crystal, space group, case, expt., method, remark, calculated band gap [eV]
Cu₂BaGeO₄, P3̄m1, -, -, HSE03, -, 0.00
Ca₃AsSb, Pm3̄m, "ε_[110] = -1.2%, uniaxial", -, GW (G0W0 from PBE), -, 0.94
LaScAl₂O₆, Imm2, -, -, hybrid DFT (HSE06), -, 5.50
TaNb3N4, P3m1, at 9 GPa, -, PW91, -, 0.00
CaSc₂NbO₆, R32, pressurized to 6 GPa, -, DFT (PBE), -, 0.00
LiFeSi2, Cmcm, -, -, DFT (PBE), -, 0.00
Sr₂AlTaO₆, P4/mmm, "uniaxial strain ∥ [100]: +1%, transverse dimensions constant", -, HSE06@PBE, -, 3.03
AlBN2, Cmm2, -, -, hybrid DFT (HSE06), -, 3.52
In₃Al₃PAs₅, P3m1, +3% biaxial strain parallel to (0001), -, DFT (r2SCAN), -, 1.02
InAsSTe₂, -, sheet, -, DFT (PBEsol), -, 0.00
Ruddlesden–Popper Li₂SrNb₂O₇, I4/mmm, +2% biaxial strain parallel to (001), -, BLYP, -, 1.56
CsLaNF, R3m, "ε_[112̄0] = -3%, uniaxial", -, DFT (PBEsol), -, 1.42
Ga₄TeSe₂S, P3m1, -, -, PBEsol+D3, doubtful: the gap is so narrow that the bands may be crossed or inverted, 0.05
Ta₄SnSe₁₀, R3m, -1.2% biaxial strain parallel to (0001), -, PBE+D3(BJ), -, 0.00
HfZrNi₂Si₄, Pm, "(001)-plane biaxial strain: +1.5%, cell clamped out of plane", -, DFT (PBEsol), -, 0.00
ordered Ge₁.₅Si₁.₅N₄, C2, "ε_[001] = +0.8%, uniaxial", -, HSE03, -, 4.24
LiCu₃Al₄O₈, C2, "(010)-plane biaxial strain: -1.5%, cell clamped out of plane", -, DFT (PBEsol), -, 1.24
Mg₂ZnO₃, C2/m, -2% biaxial strain parallel to (010), -, HSE06@PBE, -, 4.81
CoTe₂, -, "sheet, under an in-plane biaxial strain of +2%", -, AM05, -, 0.00
Mg6ZnO7, R-3m, -1% uniaxial strain along [11-20], -, HSE06+D4, -, 5.41
NaMgAs, P4/nmm, -1% uniaxial strain along [100], -, hybrid DFT (HSE06), -, 1.77
Li2SiO3, Cmc21, -1.2% biaxial strain in the (001) plane, -, rSCAN, -, 6.06
orthorhombic MgSiN₂, -, +1% biaxial strain parallel to (010), unstrained MgSiN2 (Pna21): band gap = 5.6 eV (X-ray emission and absorption), HSE06@PBE, -, 5.40
Eu₃CdO₄, Pm3̄m, -, -, hybrid DFT (HSE06), -, 0.00
ScInGa₂O₆, P3m1, pressurized to 4 GPa, -, HSEsol, -, 3.72
ordered Sn₀.₅Ge₀.₂₅Si₀.₂₅, Cm, -, -, PBE+D3, -, 0.00
AlN, -, -, "band gap = 6.2 eV (wurtzite, 300 K, direct)", GW (G0W0 from PBEsol), -, 5.78
Bi₂Te, P3̄m1, with the lattice vectors of Sb₂Te, -, DFT (PBE), -, 0.00
Ga₂AlSb₃, Imm2, "ε_[100] = -2%, uniaxial", -, HSE06@PBE, "doubtful: the k-mesh, or the interpolation on it, may be too coarse", 1.11
Co8Si3Ge, Pm, -, -, DFT (PBEsol), -, 0.00
Co5Cu, P-3m1, -0.8% biaxial strain in the (0001) plane, -, DFT (PBE), -, 0.00
TiCu, P6̄m2, pressurized to 7.5 GPa, -, PW91, -, 0.00